| crystal | space group | system | functional | remark | result | experimental value |
|---|---|---|---|---|---|---|
| MgLa2CoCd | P4/mmm | - | GGA-PBEsol | - | unit-cell parameter a 5.101 Å; unit cell dimension c 5.060 Å; ρ_calc 5.971 g/cm^3; average nearest-neighbor distance ⟨d_NN⟩ 2.751 Å; mean La–neighbor distance (2 nearest neighbors) 2.551 Å | - |
| GeHfO3 | R3m, no. 160 | - | HSE | - | unit-cell parameter a 5.753 Å; unit cell dimension c 7.287 Å; ρ_calc 7.136 g/cm^3; average nearest-neighbor distance ⟨d_NN⟩ 1.978 Å; mean Hf–neighbor distance (6 nearest neighbors) 2.095 Å | - |
| BaCaPb | Pnma, no. 62 | - | r²SCAN | - | unit-cell parameter a 8.951 Å; unit cell dimension b 5.356 Å; unit cell dimension c 9.743 Å; ρ_calc 5.469 g/cm^3; average nearest-neighbor distance ⟨d_NN⟩ 3.394 Å; mean Ca–neighbor distance (4 nearest neighbors) 3.302 Å | - |
| La2Ir2AlGa2 | Cm | - | r²SCAN | - | unit-cell parameter a 10.75 Å; unit cell dimension b 4.149 Å; unit cell dimension c 7.354 Å; ρ_calc 9.461 g/cm^3; average nearest-neighbor distance ⟨d_NN⟩ 2.710 Å; lattice angle β of the conventional cell 117.5 ° | - |
| BaSrNi2Zn2Ge4 | C222 | - | r²SCAN | - | unit-cell parameter a 6.016 Å; unit cell dimension b 10.65 Å; unit cell dimension c 6.068 Å; ρ_calc 6.521 g/cm^3; average nearest-neighbor distance ⟨d_NN⟩ 2.646 Å; mean Ge–neighbor distance (5 nearest neighbors) 2.546 Å | - |
| CaMgSbI | - | sheet, two layers, parallel, I over Ca | HSE06+D3 | - | unit-cell parameter a 4.607 Å; average nearest-neighbor distance ⟨d_NN⟩ 2.988 Å; vertical distance between the top and bottom atoms 25.50 Å; distance between the centres of the two layers 14.50 Å | - |
| Y3GaN | Pm-3m | - | r²SCAN | - | unit-cell parameter a 4.737 Å; ρ_calc 5.475 g/cm^3; average nearest-neighbor distance ⟨d_NN⟩ 2.565 Å; mean N–neighbor distance (6 nearest neighbors) 2.368 Å | - |
| AsTeS2 | P1, no. 1 | - | GGA-PBEsol | - | unit-cell parameter a 4.665 Å; unit cell dimension b 5.922 Å; unit cell dimension c 8.539 Å; ρ_calc 3.970 g/cm^3; average nearest-neighbor distance ⟨d_NN⟩ 2.315 Å; mean As–neighbor distance (3 nearest neighbors) 2.292 Å | - |
| CsAuTe | Cmcm, no. 63 | - | HSE | - | unit-cell parameter a 7.740 Å; unit cell dimension b 8.946 Å; unit cell dimension c 7.768 Å; ρ_calc 5.649 g/cm^3; average nearest-neighbor distance ⟨d_NN⟩ 2.970 Å; mean Te–neighbor distance (2 nearest neighbors) 2.594 Å | - |
| TaNbFe | Fmmm, no. 69 | - | r²SCAN | - | unit-cell parameter a 5.159 Å; unit cell dimension b 8.444 Å; unit cell dimension c 8.544 Å; ρ_calc 11.77 g/cm^3; average nearest-neighbor distance ⟨d_NN⟩ 2.584 Å; mean Fe–neighbor distance (10 nearest neighbors) 2.586 Å | - |
| L12 TiRh3 | - | - | r²SCAN | - | unit-cell parameter a 3.825 Å; ρ_calc 10.58 g/cm^3; average nearest-neighbor distance ⟨d_NN⟩ 2.705 Å; mean Rh–neighbor distance (12 nearest neighbors) 2.705 Å | a = 3.823 Å (AuCu3 type, alloys with 73 to 80 at.% Rh), density 10.51 g/cm³ |
| TlSb2 | P6/mmm, no. 191 | - | r²SCAN | - | unit-cell parameter a 5.526 Å; unit cell dimension c 3.290 Å; ρ_calc 8.547 g/cm^3; average nearest-neighbor distance ⟨d_NN⟩ 3.224 Å; mean Tl–neighbor distance (14 nearest neighbors) 3.547 Å | - |
| TiGeO4 | P21 | 2 + 2 superlattice | r²SCAN | doubtful | unit-cell parameter a 5.585 Å; unit cell dimension c 7.416 Å | - |
| NaCl-type CdTe | - | - | r²SCAN | - | unit-cell parameter a 6.084 Å; ρ_calc 7.078 g/cm^3; average nearest-neighbor distance ⟨d_NN⟩ 3.042 Å; mean Cd–neighbor distance (6 nearest neighbors) 3.042 Å | CdTe (F-43m): density 5.86 g/cm³ (300 K) |
| CdHfPd2 | Fm-3m, no. 225 | - | r²SCAN | - | unit-cell parameter a 6.516 Å; ρ_calc 12.10 g/cm^3; average nearest-neighbor distance ⟨d_NN⟩ 2.821 Å; mean Hf–neighbor distance (8 nearest neighbors) 2.821 Å | - |
| ZnSnO3 | - | sheet, two layers, parallel, O over a deeper O | r2SCAN+D3(BJ) | - | unit-cell parameter a 3.250 Å; average nearest-neighbor distance ⟨d_NN⟩ 2.015 Å; vertical distance between the top and bottom atoms 11.19 Å; distance between the centres of the two layers 6.848 Å | - |